Calculated properties

Formula & Symmetry & System & Method & Remark & Result \\
\hline
CdTe & - & Ga–Na complex (Ga_Cd–Na_Cd) & HSE06 hybrid DFT & - & pair binding energy for E_F at the VBM (positive means attraction) 0.34 eV; pair binding energy for E_F at midgap (positive means attraction) 0.34 eV; pair binding energy for E_F at the CBM (positive means attraction) 0.34 eV; pair binding energy for neutral defects (positive means attraction) 1.86 eV \\
2H-MoS2 & P63/mmc & C on S's site next to interstitial H & r2SCAN meta-GGA & - & pair binding energy for (C_S-H_i)′ from C_S′ + H_i^× (positive means attraction) 3.48 eV \\
InGaZnO4 & P2/m & Ga on Zn's site next to interstitial H, an ordered alloy & HSE06 hybrid DFT & - & pair binding energy for (Ga_Zn-H_i)^•• from Ga_Zn^• + H_i^• (positive means attraction) -0.48 eV \\
α-quartz GeO2 & - & N–Y complex (N_O–Y_Ge) & HSE06 hybrid DFT & N_O–Y_Ge can rearrange into a lower defect; Y_Ge can rearrange into a lower defect & pair binding energy for E_F at the CBM (positive means attraction) -0.59 eV; pair binding energy for neutral defects (positive means attraction) 1.22 eV \\
sinoite (Si2N2O) & - & F–vacancy complex (F_O–v_Si) & HSE06 hybrid DFT & F_O–v_Si(-3) may not be converged; v_Si(-4) may not be converged; v_Si can rearrange into a lower defect & pair binding energy for E_F at the CBM (positive means attraction) 0.12 eV \\
rutile SnO2 & #136 & Sb–Zn complex (Sb_Sn–Zn_Sn) & PBE0 & - & pair binding energy for (Sb_Sn-Zn_Sn)^•• from Sb_Sn^• + Zn_Sn^• (positive means attraction) -0.21 eV; pair binding energy for (Sb_Sn-Zn_Sn)^• from Sb_Sn^• + Zn_Sn^× (positive means attraction) 0.22 eV; pair binding energy for (Sb_Sn-Zn_Sn)^× from Sb_Sn^• + Zn_Sn′ (positive means attraction) 0.73 eV; pair binding energy for (Sb_Sn-Zn_Sn)′ from Sb_Sn^• + Zn_Sn′′ (positive means attraction) 1.02 eV \\
HfZrO4 & Pc & La on Hf's site next to Ta on Hf's site, an ordered alloy & HSE06 hybrid DFT & - & pair binding energy for E_F at midgap (positive means attraction) 0.27 eV; pair binding energy for neutral defects (positive means attraction) 4.18 eV \\
zircon-type HfSiO4 & - & N–Y complex (N_O–Y_Hf) & HSE06 hybrid DFT & - & pair binding energy for (N_O-Y_Hf)^× from N_O^• + Y_Hf′ (positive means attraction) 0.43 eV; pair binding energy for (N_O-Y_Hf)′ from N_O^× + Y_Hf′ (positive means attraction) -0.18 eV; pair binding energy for (N_O-Y_Hf)′′ from N_O′ + Y_Hf′ (positive means attraction) -0.70 eV \\